{"formula": "CaCrO2", "sg": "P4/mmm", "xc": "LDA (VWN)", "remark": "not the ground state", "D(E) averaged from about 0.2 eV below to about 0.2 eV above EF [states/eV per atom]": 0.799, "average Fermi velocity [10⁵ m/s]": 2.221, "spin polarization P close to the Fermi level [%]": 49.34, "maximum atom-resolved spin moment [μ_B]": 2.267}
{"formula": "C4H12Pb", "sg": "Pnma, orthorhombic", "xc": "rVV10", "effective mass of electrons [m_e]": 0.58}
{"formula": "MgZr4N5", "sg": "I4/m, tetragonal", "xc": "PET-OMat-S (machine-learned potential)", "elastic stiffness c44 [GPa]": 138.4, "νH": 0.221, "polycrystalline longitudinal elastic wave velocity vl [km/s]": 8.100, "transverse sound velocity vt of the polycrystalline aggregate [km/s]": 4.846, "Debye temperature from elastic constants [K]": 700.5}
{"formula": "Sc5As4S", "sg": "I4/mmm, tetragonal", "xc": "r2SCAN+SOC", "remark": "doubtful: it includes the strain energy of another functional's geometry", "ΔHf [eV/atom]": -1.7}
{"formula": "AuSnSb", "sg": "F-43m", "xc": "GGA-PBEsol", "νH": 0.432, "polycrystalline longitudinal elastic wave velocity vl [km/s]": 3.151, "transverse sound velocity vt of the polycrystalline aggregate [km/s]": 1.087, "Debye temperature from elastic constants [K]": 125.3}
{"formula": "RhCu5", "sg": "P4/mmm, tetragonal", "xc": "LDA (VWN)", "remark": "doubtful: it includes the strain energy of another functional's geometry", "structural energy difference relative to the C2/m form [meV atom⁻¹]": 16.63}
{"formula": "S", "sg": "P3221, trigonal", "case": "pressurized to 1.5 GPa", "experiment": "S (Fddd) at ambient pressure: band gap = 2.6 eV (300 K)", "xc": "GW (G0W0@PBE)", "calculated VBM–CBM gap [eV]": 3.2}
{"formula": "CaCu5-type LaNi5", "sg": "P6/mmm, hexagonal", "experiment": "density = 8.3 g/cm³ (CaCu5 type, X-ray density from lattice constants), a = 5.015, c = 3.987 Å (CaCu5 type)", "xc": "GGA-PBEsol", "ρ [g/cm^3]": 8.753, "average nearest-neighbor distance [Å]": 2.489, "unit-cell parameter a [Å]": 4.916, "unit-cell edge length c [Å]": 3.919, "⟨dNN⟩ (La site, 18-fold coordination) [Å]": 3.042}
{"formula": "Ba2NiAs2", "sg": "I4/mmm, tetragonal", "xc": "PBEsol+SOC", "calculated VBM–CBM gap [eV]": 0.0}
{"formula": "In2HfCl6", "sg": "P-3m1, trigonal", "xc": "LDA", "effective mass of electrons [m_e]": 0.73}
{"formula": "TaTi2", "sg": "Fd-3m, cubic", "xc": "MS-B86bl", "ΔHf [eV/atom]": 0.2}
{"formula": "V2MoSe2Te4", "sg": "P3m1, trigonal", "case": "cell parameters taken from Nb2MoSe2Te4", "xc": "HSE", "maximum atom-resolved spin moment [μ_B]": 1.431}
{"formula": "Ca2LiIn3Al4", "sg": "P-4m2, tetragonal", "xc": "MACE-MPA-0 (machine-learned potential)", "lowest zone-center optical phonon frequency (negative if imaginary) [cm^-1]": 26.97}
{"formula": "In5AlGa2PAs7", "sg": "Pm", "case": "-1.5% biaxial strain in the (100) plane", "xc": "HSE", "calculated minimum direct band gap [eV]": 0.870, "strain energy per atom [meV atom⁻¹]": 4.864, "average in-plane normal stress (+ tensile, − compressive) [GPa]": -2.019}
{"formula": "Co3Ni", "sg": "R-3m", "xc": "OFR2", "D(E) averaged from about 0.2 eV below to about 0.2 eV above EF [states/eV per atom]": 1.024, "average Fermi velocity [10⁵ m/s]": 3.160, "spin polarization P close to the Fermi level [%]": -71.41, "maximum atom-resolved spin moment [μ_B]": 1.702}
{"formula": "Cu4RuAl5", "sg": "P4/mmm", "xc": "r²SCAN", "D(E) averaged from about 0.2 eV below to about 0.2 eV above EF [states/eV per atom]": 0.193, "shear modulus (VRH average) [GPa]": 73.38, "Hill Young's modulus EH [GPa]": 189.0, "elastic stiffness c11 [GPa]": 209.8, "elastic stiffness c12 [GPa]": 123.5, "elastic stiffness c13 [GPa]": 111.0}
{"formula": "CaMnRhP2", "sg": "I-4m2, tetragonal", "xc": "TM", "D(E) averaged from about 0.2 eV below to about 0.2 eV above EF [states/eV per atom]": 0.420}
{"formula": "PbZnTe2", "sg": "R3m, rhombohedral", "xc": "rVV10", "remark": "doubtful", "effective mass of electrons [m_e]": 0.33}
{"formula": "CuTi4Al5", "sg": "P4/mmm, tetragonal", "case": "+2.25% shear, axes [001] and [110]", "xc": "EAM (force field)", "strain energy per atom [meV atom⁻¹]": 0.834, "shear stress σs [GPa]": 0.704}
{"formula": "Ti4O5", "sg": "I4/m, tetragonal", "xc": "PBEsol+DMFT", "calculated VBM–CBM gap [eV]": 0.0}
{"formula": "A15 V3Al", "case": "biaxially strained by +0.5% in the (001) plane", "experiment": "unstrained V3Al (A15, Pm-3n): band gap = 0 eV (a metal, no gap)", "xc": "WC", "calculated VBM–CBM gap [eV]": 0.0}
{"formula": "6H-SiC", "case": "+0.75% shear, axes [1-100] and [11-20]", "experiment": "unstrained SiC (6H, P63mc): electron mass = 0.61 m_e", "xc": "HLE17", "remark": "doubtful: the k-points may have missed a band edge, or a crossing of bands", "effective mass of electrons [m_e]": 0.64}
{"formula": "Cd6Co", "sg": "R-3", "xc": "HSE", "remark": "doubtful", "lowest zone-center optical phonon frequency (negative if imaginary) [cm^-1]": 60.84}
{"formula": "Sc4Ag2CuAl", "sg": "R-3m", "xc": "r²SCAN", "average volume per atom [Å³ per atom]": 19}
{"formula": "LiSr2AuO4", "sg": "P4/mmm, tetragonal", "case": "biaxially strained by -2% in the (001) plane", "xc": "TASK", "effective mass of electrons [m_e]": 1.51}
{"formula": "Mg6FeCoC8", "sg": "P-1, triclinic", "xc": "PET-OMat-S (machine-learned potential)", "remark": "without LO-TO splitting", "maximum zone-center phonon frequency (no LO-TO splitting) [cm^-1]": 1587}
{"formula": "Mn3Sn", "sg": "Fm-3m", "xc": "PBEsol+SOC", "remark": "not the ground state", "net spin moment [μB per atom]": 1.7}
{"formula": "ScNbO4", "sg": "I41/a, tetragonal", "xc": "MS2", "remark": "doubtful: it includes the strain energy of another functional's geometry", "structural energy difference relative to the P-4m2 form [meV atom⁻¹]": -127.4}
{"formula": "In4Al3P4As3", "sg": "R3m", "case": "at 0.5 GPa", "xc": "r²SCAN", "mh* (harmonic average over directions) [m_e]": 0.280}
{"formula": "Nb2VN3", "sg": "R32", "case": "+0.8% uniaxial strain along [1-100]", "xc": "GGA-PBEsol", "calculated VBM–CBM gap [eV]": 0.0}
{"formula": "K3TeF", "sg": "Pm-3m, cubic", "xc": "PBEsol+D3(BJ)", "bulk modulus [GPa]": 27}
{"formula": "C17H13F3O5S", "sg": "P-1, triclinic", "case": "pressurized to 0.5 GPa", "xc": "CHGNet 0.3.0+D3(BJ) (machine-learned potential)", "remark": "without LO-TO splitting", "maximum zone-center phonon frequency (no LO-TO splitting) [cm^-1]": 3203}